With r²SCAN, we obtain for a Ga atom (with a share of the trapped electrons; neighbours O at 1.86, 1.91 and 1.98 Å; nearest metal Ga at 2.38 Å; 5.47 Å from the defect) at interstitial H (charge -1; as a hydroxyl; nearest metals Ga at 2.6 Å, Ga at 2.6 Å, Ga at 2.8 Å, Ga at 2.8 Å and In at 3.0 Å) in indium gallium oxide (amorphous, 1 In per 5 Ga) (remark: such values missed their lab check; a learned potential made the glass; the structure isn't a minimum in HSE06; metals trap two of the electrons, and in HSE06 such forms are almost never as stable as charge +1; includes a lasting rearrangement of the glass) a quadrupole coupling C_Q of ⁷¹Ga of 21.6 MHz and a field-gradient asymmetry η of 0.55.

Calculations on a Ga atom (bonded to 4 O; 3.85 Å from the defect) at an O vacancy holding one H (charge +1; as H on metal; the missing O was bonded to 4 In; nearest metals In at 2.0 Å, In at 2.0 Å, In at 2.3 Å, In at 3.6 Å and In at 3.6 Å) in amorphous 5:1:3 indium-gallium-zinc oxide with HSE06 on r2SCAN geometries (remark: such values missed their lab check; a learned potential made the glass; the sign means little, as η is near 1) yield a quadrupole coupling C_Q of ⁷¹Ga of -21.4 MHz.

Calculations on a Ga atom (bonded to 4 O; 3.56 Å from the defect) at an O vacancy holding two H (charge 0; as two H on metals; the missing O was bonded to 2 In and 2 Ga; nearest metals Ga at 1.8 Å, In at 2.3 Å, Ga at 2.5 Å, In at 2.6 Å and Ga at 3.5 Å) in amorphous In-Ga oxide (In:Ga = 3:1) with HSE06 on r2SCAN geometries (remark: such values missed their lab check; a learned potential made the glass) yield a quadrupole coupling C_Q of ⁷¹Ga of 23.9 MHz.

With HSE06 on r2SCAN geometries, we obtain for a Ga atom (with a share of the trapped electrons; neighbours O at 1.92, 1.94, 2.00 and 2.04 Å; nearest metal Ga at 2.49 Å; 3.25 Å from the defect) at interstitial H (charge -1; as a hydroxyl; nearest metals Ga at 2.4 Å, In at 2.6 Å, Ga at 2.7 Å, Ga at 2.8 Å and Ga at 3.1 Å) in indium gallium oxide (amorphous, 1 In per 2 Ga) (remark: such values missed their lab check; a learned potential made the glass; metals trap two of the electrons, and in HSE06 such forms are almost never as stable as charge +1; includes a lasting rearrangement of the glass) a quadrupole coupling C_Q of ⁷¹Ga of -14.1 MHz and a field-gradient asymmetry η of 0.24.

With r²SCAN, we obtain for a Ga atom (with a share of the trapped electrons; neighbours O at 1.84, 1.87 and 1.87 Å; nearest metal In at 2.60 Å; 3.5 Å from the defect) at an O vacancy holding one H (charge -1; as H on metal; the missing O was bonded to 4 In; nearest metals In at 2.2 Å, In at 2.3 Å, In at 2.5 Å, In at 2.6 Å and Ga at 3.5 Å) in amorphous 3:1:1 indium-gallium-zinc oxide (remark: such values missed their lab check; a learned potential made the glass; it may ionize in a larger cell; metals trap two of the electrons, and in HSE06 such forms are almost never as stable as charge +1; the sign means little, as η is near 1) a quadrupole coupling C_Q of ⁷¹Ga of -17.4 MHz and a field-gradient asymmetry η of 0.98.

Calculations on a Ga atom (bonded to 4 O; 3.55 Å from the defect) at an O vacancy holding two H (charge +2; as one H on metal and a hydroxyl; the missing O was bonded to 1 In, 1 Ga and 2 Zn; nearest metals Zn at 1.9 Å, Zn at 2.0 Å, Ga at 2.2 Å, In at 2.4 Å and Ga at 3.5 Å) in amorphous 1:4:1 indium-gallium-zinc oxide with LAK on r2SCAN geometries (remark: such values missed their lab check; a learned potential made the glass; the structure isn't a minimum in HSE06) yield a quadrupole coupling C_Q of ⁷¹Ga of 24.3 MHz.

Calculations on a Ga atom (bonded to 4 O; 3.98 Å from the defect) at interstitial H (charge -1; as a hydroxyl; nearest metals Zn at 2.5 Å, In at 2.6 Å, In at 2.7 Å, In at 2.7 Å and In at 2.7 Å) in amorphous InGaZnO4 (cooled at 3 K/ps) with LAK on r2SCAN geometries (remark: such values missed their lab check; a learned potential made the glass; metals trap two of the electrons, and in HSE06 such forms are almost never as stable as charge +1; includes a lasting rearrangement of the glass) yield a quadrupole coupling C_Q of ⁷¹Ga of 8.7 MHz.

Calculations on a Ga atom (bonded to 5 O; 3.34 Å from the defect) at interstitial H (charge +1; as a hydroxyl; nearest metals Ga at 2.3 Å, Ga at 2.4 Å, Ga at 2.7 Å, Ga at 2.7 Å and Ga at 3.0 Å) in Ga2O3 in the amorphous state with LAK on r2SCAN geometries (remark: such values missed their lab check; a learned potential made the glass) yield a quadrupole coupling C_Q of ⁷¹Ga of -6.1 MHz.